{"formula": "Cu2Al2S3Se", "sg": "C2", "xc": "PET-OMat-S (machine-learned potential)", "bulk modulus [GPa]": 77}
{"formula": "beryllium", "sg": "P63/mmc", "xc": "DFT-r2SCAN", "frequency of the lowest Γ-point optical mode (negative values denote imaginary frequencies) [cm-1]": 477.8}
{"formula": "MnAsS", "sg": "Pnma", "xc": "DFT-PBE", "remark": "not the ground state", "volume per atom [Å³/atom]": 20.9}
{"formula": "HfZr2C2N", "sg": "P3m1", "xc": "PW91", "electronic density of states near the Fermi level (within about 0.2 eV) [states/eV per atom]": 0.170}
{"formula": "Li2TaNbO6", "sg": "R3", "case": "R3 order with 60% unlike pairs", "xc": "HSE06@PBE", "calculated electronic band gap [eV]": 4.27}
{"formula": "GeScSbTe4", "sg": "R3m", "case": "under biaxial strain of +0.8% in the (0001) plane", "xc": "rev-vdW-DF2", "strain component in the direction normal to (0001) [%]": -0.772}
{"formula": "LiAg3Cl2Br2", "sg": "P4mm", "case": "-2% uniaxial strain parallel to [100]", "xc": "GFN1-xTB (tight binding)", "volume per atom [Å³/atom]": 22.3}
{"formula": "HfZrSnS6", "sg": "P3m1", "xc": "r2SCAN+D3(BJ)", "crystal density [g cm⁻³]": 4.740, "average nearest-neighbor distance [Å]": 2.555, "unit-cell parameter a [Å]": 3.650, "lattice constant c [Å]": 17.64, "⟨d_NN⟩ (S site, 3-fold coordination) [Å]": 2.555}